## HfNbN2 (P4/mmm)
PBE results
remark: doubtful: it includes the strain energy of another functional's geometry
mixing energy relative to HfN and NbN in the Fm-3m structure: 7.192 meV per atom